Simulation summary

When hexagonal La2O2S [P-3m1, #164] (start: r²SCAN) is calculated with G₀W₀@r2SCAN, the least direct gap by G0W0 from r2SCAN is 5.39 eV and the excess of the least direct gap over the band gap by G0W0 from r2SCAN is 0.70 eV.
We ran G₀W₀@r2SCAN on orthorhombic NaCaLaTe3 [Imm2, #44] and found that its least direct gap by G0W0 from r2SCAN is 2.92 eV and its excess of the least direct gap over the band gap by G0W0 from r2SCAN is 0.41 eV.
We ran G₀W₀@r2SCAN on orthorhombic K2NaInP2 [Ibam, #72] and found that its least direct gap by G0W0 from r2SCAN is 2.23 eV and its excess of the least direct gap over the band gap by G0W0 from r2SCAN is 0.00 eV.
We ran G₀W₀@r2SCAN on monoclinic HgVO3 [P2_1/c, #14] and found that its least direct gap by G0W0 from r2SCAN is 3.60 eV and its excess of the least direct gap over the band gap by G0W0 from r2SCAN is 0.30 eV.
When trigonal Ge2Cl [P-3m1, #164] (start: r²SCAN) is calculated with G₀W₀@r2SCAN, the least direct gap by G0W0 from r2SCAN is 1.28 eV and the excess of the least direct gap over the band gap by G0W0 from r2SCAN is 0.02 eV.
When Li3MgTaO5 [Cm] is calculated with G₀W₀@r2SCAN, the least direct gap by G0W0 from r2SCAN is 6.55 eV and the excess of the least direct gap over the band gap by G0W0 from r2SCAN is 0.21 eV.
When K3GeF7 [P4/mbm] (start: r²SCAN) is calculated with G₀W₀@r2SCAN, the least direct gap by G0W0 from r2SCAN is 9.98 eV and the excess of the least direct gap over the band gap by G0W0 from r2SCAN is 0.00 eV.
When triclinic RbHSeO3 [P1, #1] is calculated with G₀W₀@r2SCAN, the least direct gap by G0W0 from r2SCAN is 7.24 eV and the excess of the least direct gap over the band gap by G0W0 from r2SCAN is 0.03 eV.